Computed values

An O atom (neighbours Ga at 1.88 Å (which has 5 O), Ga at 1.91 Å (4 O), Ga at 1.94 Å (5 O); 2.38 Å from the defect) at interstitial H (charge 0; as unbonded H; nearest metals Ga at 2.6 Å, Ga at 2.9 Å, Ga at 2.9 Å, Ga at 2.9 Å and Ga at 3.0 Å) in Ga₂O₃ in the amorphous phase was studied in r²SCAN (remark: a learned potential made the glass; the structure isn't a minimum in HSE06; this form is never the stable one in HSE06), where its integrated s spin density within the atom's PAW sphere equals 0.003 electrons and its l = 1 projected spin population in the atom's PAW augmentation sphere equals 0.049 electrons.
the GeCl₂⁻ + NH₃ channel of dissociative attachment to GeCl₂(NH₃) in the gas phase was studied in B2GP-PLYP-D3(BJ)//ωB97X-D3(BJ) (remark: not checked against measurements), where its thermodynamic threshold energy at 0 K equals -0.57 eV.
Within optB88-vdW//rev-vdW-DF2, the reaction Ru(EtCp)(dmpd)* → Ru(EtCp)* + dmpd* on Ru(0001) precovered with 0.6 dmpd per nm² (1.59 nm² cell, dmpd: 2,4-dimethylpentadienyl) (remark: the same calculation in rev-vdW-DF2 missed its lab check on clean surfaces' barriers; the path may rise further; any barrier to entering the layer is left out; only an estimate, as no saddle converged; further bonds break past the saddle) is found to have a transition-state level on the energy profile, with the gas-phase reactant as zero of -0.32 eV.
A C atom (bonded to 3 H and C; 4.3 Å above the adsorbate-free surface's top heavy atom) of intact adsorbed tBuCOOH on clean (100) surface of TiN (adsorption density 0.86 nm⁻²) was studied in r²SCAN on r²SCAN+rVV10 geometries (remark: at best metastable, as a reacted form is lower; the hole is probably overscreened in this small cell; a charge-transfer final state, so the main line may lie higher), where its Bader charge of C with the core hole (hole charge included) equals -1.18 e and its adsorbate Bader electron gain in the core-hole state (overstates charge transfer) equals 0.65.
Within rev-vdW-DF2, the reaction NH₂* + O* → NH* + OH* on Al-terminated γ-TiAl(110) (remark: this method missed its lab check; the saddle has no imaginary mode on a rigid slab; a lower minimum lies just before the saddle) is found to have a ΔE‡ from the separately adsorbed reactants of 1.02 eV.
HfO₂ in P2₁/c (shear along [001̄] on (110) with the remaining stresses relaxed, baddeleyite cell with a < b < c and β = 100°) was studied in PBEsol (remark: not checked against measurements), where its γ_eng at τ_peak equals 11.5 %.
The (113) face of NiSi₂ (fluorite structure, unreconstructed, vicinal to (111), terraces terminated by a complete Si-Ni-Si trilayer, second most stable edge termination in PBEsol at mid-range chemical potentials, lowest-coordinated atom 5-fold Si, Si excess of 1 per period relative to bulk plus terraces) was studied in PBEsol (remark: not checked against measurements), where its E_surf (chemical potentials midway between the pure elements' limits) equals 1.7 J/m².
Within r²SCAN, RuAl(111)-Al (CsCl prototype), flat clean surface (smallest surface unit cell) (remark: not checked against measurements) is found to have an electron interband reflection coefficient of 0.36.
An ordered monolayer of the alkene C12H7F17 (Si-H* + R-CH=CH2 → Si-CH2CH2R*, R = 1H,1H,2H,2H-perfluorodecyl) on 2×1 reconstruction of Si(100) with one H at each end of every dimer (grafting density 2.26 molecules/nm², 2 per simulation cell) was studied in rev-vdW-DF2 (remark: this kind of calculation missed its lab check; such changes were mostly too negative), where its surface-dipole contribution to the work function change on coating (vacuum-level step, no band bending) equals -0.07 eV.
An O atom (bonded to 1 In and 2 Ga; 2.86 Å from the defect) at an O vacancy holding one H (charge +1; as H on metal; the missing O was bonded to 1 In, 1 Ga and 2 Zn; nearest metals Zn at 2.0 Å, Zn at 2.0 Å, In at 2.5 Å, Ga at 2.9 Å and Ga at 3.2 Å) in amorphous InGaZnO_x (In/Ga/Zn molar ratio 3/1/2) was studied in r²SCAN (remark: such values missed their lab check; a learned potential made the glass), where its ¹⁷O NMR quadrupolar coupling parameter C_Q equals 4.96 MHz and its asymmetry parameter η of the electric field gradient tensor equals 0.60.
the gas-phase dissociation Ni(CO)3(NCMe) → Ni(CO)3 + MeCN (NCMe: acetonitrile) was studied in ωB97M-V//ωB97X-D3(BJ) (remark: not checked against measurements), where its bond dissociation energy at 0 K equals 0.51 eV.
The band of the N-C stretch of CH2 bonded to C and N (mixed with the rock of CH3 bonded to C; the 3rd highest in wavenumber of 3 such; one mode per cell) at the reacting site after the step Hf(NEtMe)4 → Hf(NEtMe)3* + NEtMe* on bare β-Si3N4(0001) (1.5 nm² cell) was studied in PBEsol (remark: not checked against measurements; the product may have lower forms; rough, from few k-points), where its IR intensity per cell summed over both in-plane directions equals 10 km/mol.